## CoFe [C2/m]
PBEsol+DMFT results
max. long-lived d moment (PM state): 0.733 μ_B
largest instantaneous d-shell moment m_inst: 1.969 μ_B
mass enhancement m*/m: 1.800

## W2RuCo [P4/mmm]
PET-OMat-S (machine-learned potential) results
minimum optical phonon frequency ω_min at the Γ point (imaginary modes negative): 81.67 cm^-1

## LaCsSe2 [R-3m]
SCAN+rVV10 results
directional harmonic mean hole mass ⟨1/m_h*⟩⁻¹: 0.667 m_0

## 2H-WTe2 [P63/mmc], +0.75% uniaxial strain along [11-20]
DFT-HSE06 results
remark: doubtful
strong optical absorption onset E_onset at 10 μm⁻¹: 1.707 eV